Meep, on r²SCAN+rVV10 run on V3Mn4Al (#47) finished: polarization extinction ratio (PER) of the wire grid at 193 nm = 12.5 dB, wire-grid polarizer transmittance at 193 nm = 27 %